First-principles data

TiNbCo6 (space group P-6m2), W substituting for Nb, 1 in 6 / HSE06 / N(E) within ~0.4 eV of EF: 0.520 states/eV per atom
WCo3Ni4 (space group I4/mmm) / optPBE-vdW / N(E) within ~0.4 eV of EF: 1.150 states/eV per atom / degree of spin polarisation around EF: -34.93 % / largest single-site spin moment (m_max): 1.689 Bohr magnetons
MoSi2C3 (space group P6_3mc, no. 186), V_C^0 defect (next to 3 Mo and 1 Si), 48-atom simulation cell / AM05 / N(E) within ~0.4 eV of EF: 0.340 states/eV per atom
CaCu6O8 (space group Fm-3m, no. 225), Li_Cu defect, on 1 of 24 sublattice sites / HSE06 (remark: doubtful: a missing or small moment may come from starting with too little spin, or none) / N(E) within ~0.4 eV of EF: 0.319 states/eV per atom
dinickel germanide (space group P6_3/mmc, no. 194), Cr_Ge defect, on 1 of 12 sublattice sites / GGA-PBEsol / N(E) within ~0.4 eV of EF: 0.656 states/eV per atom / degree of spin polarisation around EF: 12.16 % / total spin moment per cell: 2.779 Bohr magnetons / largest single-site spin moment (m_max): 2.299 Bohr magnetons
BiGaSnTe (space group R3m, no. 160), Bi_Ga^0 defect, 28-atom simulation cell / vdW-DF-cx / N(E) within ~0.4 eV of EF: 0.107 states/eV per atom
Rh2Zn4GeSi (space group P-6m2) / HSE06 (remark: doubtful: the average over energy may be far from the value at the Fermi level itself, and can even change the other way) / N(E) within ~0.4 eV of EF: 0.161 states/eV per atom
TaMn4Ru (space group F-43m, no. 216), Ag_Ru defect, on 1 of 4 sublattice sites / TPSS (remark: doubtful: the average over energy may be far from the value at the Fermi level itself, and can even change the other way) / N(E) within ~0.4 eV of EF: 1.297 states/eV per atom
Pd2AuSn4 (space group R-3m, no. 166), Sn_Au^0 defect, 28-atom simulation cell / HISS / N(E) within ~0.4 eV of EF: 0.287 states/eV per atom
TaWV2S8 (space group Pmm2, no. 25), Sb_V defect (site 1 of 2), on 1 of 4 sublattice sites / r²SCAN+rVV10 / N(E) within ~0.4 eV of EF: 0.300 states/eV per atom / degree of spin polarisation around EF: -15.39 % / largest single-site spin moment (m_max): 1.425 Bohr magnetons
4Hb-TaSe2 (space group P63/mmc) / HISS / N(E) within ~0.4 eV of EF: 0.442 states/eV per atom
PdPtCo2Ge2 (space group P4mm, no. 99) / WC / N(E) within ~0.4 eV of EF: 0.990 states/eV per atom / degree of spin polarisation around EF: -44.55 % / largest single-site spin moment (m_max): 0.555 Bohr magnetons
Sc3Rh4Ga (space group R-3m), Cd substituting for Ga, 1 in 4 / GGA-PBEsol / N(E) within ~0.4 eV of EF: 0.303 states/eV per atom
V2AlC MAX phase (space group P63/mmc), neutral N interstitial, 32-atom cell / r²SCAN / N(E) within ~0.4 eV of EF: 0.536 states/eV per atom
magnesium germanide (space group P4/nmm, no. 129), Cd_Mg defect (12-fold site), on 1 of 16 sublattice sites / r²SCAN+SOC / N(E) within ~0.4 eV of EF: 0.227 states/eV per atom
Fe2Pd9Ni (space group P4/mmm, no. 123) / r²SCAN / N(E) within ~0.4 eV of EF: 0.822 states/eV per atom / degree of spin polarisation around EF: -47.07 % / largest single-site spin moment (m_max): 3.554 Bohr magnetons